First-principles data

## InGaZnO4 in the amorphous state, H atom (neighbours Zn at 1.68 Å (which has 3 O), Ga at 1.71 Å (4 O); nearest O at 2.50 and 2.58 Å) at interstitial H (charge -1; as H on metal; nearest metals Zn at 1.7 Å, Ga at 1.7 Å, Zn at 2.7 Å, Ga at 3.2 Å and Ga at 3.2 Å)
HSE06 on r2SCAN geometries results
remark: such values missed their lab check, which had only other elements; a learned potential made the glass; usually not the lowest form at this charge
²H quadrupole coupling C_Q (eQV_zz/h): 0.086 MHz
asymmetry parameter η of the electric field gradient tensor: 0.14